compound, symmetry, method, formation energy [eV per atom]
CsRuPt3P2, I4/mmm, r²SCAN, -0.5